| crystal | symmetry | functional | enthalpy of formation [eV/atom] |
|---|---|---|---|
| orthorhombic ordered Mg0.5Cd0.5Cu2O3 | Pmm2, orthorhombic | GGA-PBEsol | -0.99 |